We ran HSEsol+SOC on Sr2MgAlIn2 (Cm) (+2.25% uniaxial strain along [010], other dimensions held) and found that its average DOS within approximately ±0.2 eV of the Fermi level is 0.347 states/eV per atom, its strain energy E$_s$ is 3.751 meV/atom and its σ (uniaxial, tension positive) is 1.714 GPa.
We ran GGA-PBEsol on CaNi4S6O2 (R-3m) and found that its cell volume per atom is 18.2 Å³/atom.